Simulation summary

crystal, space group, theory, static dielectric constant κ
InNaSe2, I-42d, r2SCAN, 8